r²SCAN predicts that the (11-20) facet of Ir3Ni in P-6m2, no. 187 (6.7-Å-thick slab) has a WF of 4.90 eV.